Calculated properties

Compound	Symmetry	System	Theory	Remark	Result
gas-phase oxidative addition Ir(MeCp) + NH3 → IrH(MeCp)(NH2)	-	-	PW6B95-D3(BJ)//ωB97X-D3(BJ)	the same calculation in ωB97M-V missed its lab check on activation energies; strong spin-orbit coupling is left out	enthalpy of activation at 298 K (triplet pathway, from separated reactants) -68.8 kJ mol⁻¹
α-aluminum oxide	R3̄c	interstitial iridium atom, total magnetic moment 1 μB for q = +2 and 0 μB for q = +1	DD-r²SCAN + one-dimensional multiphonon theory with HSE06 coupling	other routes probably dominate; depends on where the coupling is taken; such values missed their lab check badly, and real capture can be far faster	direct multiphonon electron capture cross-section at 300 K, charge state +2 1.2e-22 cm²
gaseous Ir(iPr-amd)(CO)	-	name: carbonyl(N,N'-diisopropylacetamidinato)iridium	ωB97M-V without VV10//ωB97X-D3(BJ)	not checked against measurements	mean static electronic polarisability 25.3 Å3
fcc Cu symmetric tilt Σ5 (210)/[001] GB with Si solute	-	areal solute density 1/0.86 nm⁻²	PBEsol	only its sign in r2SCAN was checked against measurements	solute-induced change in the work of separation per solute atom in the Rice-Wang model, solute staying where cleavage leaves it (negative = embrittling) 0.03 eV
Si(110), with one H on each top Si atom	-	etch step (*Si)(*SiH)2SiF + HCl(g) → (*SiH)2SiClF + *SiH (HCl breaking the Si-Si back bond), 1.25 nm² cell	transition-state theory on HSE06-D3(BJ)//r²SCAN+rVV10	r2SCAN+rVV10 missed its lab check on barriers	log10 of the reaction rate per free site in s⁻¹ from the gas phase at 1 Torr and 25 °C -28.6; log10 of the reaction rate per free site in s⁻¹ from the gas phase at 1 Torr and 250 °C -15.1; log10 of the reaction rate per free site in s⁻¹ from the gas phase at 1 Torr and 600 °C -7.7; log10 of the elementary-step rate constant in s⁻¹ from the adsorbed state at T = 25 °C -23.2; log10 of the elementary-step rate constant in s⁻¹ from the adsorbed state at T = 250 °C -8.2
Ge(111), with one H on each top Ge atom	-	etch step (*Ge)GeHCl2 + HF(g) → *GeH + GeHCl2F(g) (HF breaking the last Ge-Ge back bond), 1.25 nm² cell	transition-state theory on r²SCAN+rVV10	this method missed its lab check on barriers	log10 of the reaction rate per free site in s⁻¹ from the gas phase at 1 Torr and 25 °C -24.6; log10 of the reaction rate per free site in s⁻¹ from the gas phase at 1 Torr and 250 °C -12.9; log10 of the reaction rate per free site in s⁻¹ from the gas phase at 1 Torr and 600 °C -6.5; log10 of the elementary-step rate constant in s⁻¹ from the adsorbed state at T = 25 °C -20.0; log10 of the elementary-step rate constant in s⁻¹ from the adsorbed state at T = 250 °C -6.5; log10 of the elementary-step rate constant in s⁻¹ from the adsorbed state at T = 600 °C 0.8
Al3 N4 Y1	Cm	tungsten substituting for aluminum, ordered alloy, 2a site coordinated by 4 N at an average distance of 1.96 Å, under the growth conditions most favorable for this defect, Δμ_W = 0 eV and Δμ_Al = -2.17 eV relative to the elemental phases	r²SCAN with HSE06 band edges	not converged with the cell's size; the host itself is unstable; the chemical potentials are unsure; not checked against measurements	formation energy in the 0 charge state with the Fermi level at the valence band maximum 2.47 eV
first transition state in the aqueous cleavage of the Si-O bond of SiF3-OB(OH)3⁻ (a cluster model of borosilicate glass) by H3PO4	-	3 further explicit waters, etchant at 1 mol/L, associative path; at this point: Si-O forms	B3LYP-D4/C-PCM	-	distance between the central Si and the leaving O 1.592 angstrom; magnitude of the imaginary frequency ν‡ 170 cm-1; incipient Si–O bond length 2.219 angstrom; angle between the forming bond and the leaving-group bond 87 degrees
clean cobalt (0001) surface	-	HfCl4 adsorbed on a full inhibitor layer of 3-hexyne (bound by hexyne → C6H9* + ½ H2; 3.4 per nm²), slab cell with a surface area of 1.47 nm²	r²SCAN+rVV10	-	shortest Cl–H distance between the molecule and an inhibitor (Cl in the molecule, H in the inhibitor) 2.87 angstrom; Δz of the precursor's Hf from the undisturbed layer's top heavy atom, positive above it 2.5 angstrom; Bader net charge of the adsorbate 0.01 e
amorphous In-Ga oxide (In:Ga = 2:1)	-	In atom (bonded to 6 O; 2.84 Å from the defect) at interstitial H (charge -1; as H on metal; nearest metals In at 1.9 Å, In at 1.9 Å, In at 2.8 Å, In at 3.0 Å and In at 3.3 Å)	r2SCAN	not checked against measurements; a learned potential made the glass; usually not the lowest form at this charge; includes a lasting rearrangement of the glass; without the cell's charged background, about 0.2 eV higher per unit of positive charge; with the core hole its sign may differ	initial-state In 1s core-level shift (CLS) from the mean In binding energy in the defect-free film 0.29 eV; In 1s BE shift (initial state only, same atom, defective minus pristine) 0.07 eV
Si(OEt)4 adsorbed on bare NiSi(010), in the setting Pnma, whose b is the shortest axis	-	coverage 0.44 per nm², intact	rev-vdW-DF2	not checked against measurements; the thin slab distorts; the surface is metastable, as it has a lower form	adsorption energy, negative when adsorption is favourable -1.30 eV
PhSH adsorbed on amorphous Si3N4 with 4.3 NH2 and 4.3 NH per nm²	-	adsorbed as the whole molecule, 0.86 per square nanometre	r²SCAN+rVV10	not checked against measurements; one small patch, and a learned potential made the glass; the surface is metastable, as it has a lower form	adsorption energy, negative when adsorption is favourable -0.82 eV
Cs adatom on freestanding h-BN monolayer with one B vacancy and 3 O substituents on its rim	-	adsorbed state, relaxed	r²SCAN+rVV10	this method missed its lab check	vertical distance from the sheet midplane 2.84 angstrom
gas-phase dissociation YCl2(NHMe) → YCl2 + NHMe	-	-	CCSD(T)//ωB97X-D3(BJ)	not checked against measurements	bond dissociation energy at 0 K 4.07 eV
reaction cyclo[CH(SiI)CHCHCHCH]* → (Cp)* + SiI* on Sc/Si-terminated ScSi(010) (axes c < a < b)	-	-	optB88-vdW//rev-vdW-DF2	not checked against measurements; the program warned about an electronic state	ΔE of reaction with adsorbates at infinite separation -2.11 eV
L21 MgNi₂Sn	-	-	TASK	not checked against measurements	ρ₀λ figure of merit in the constant-mean-free-path approximation 8.24 ×10⁻¹⁶ Ω m²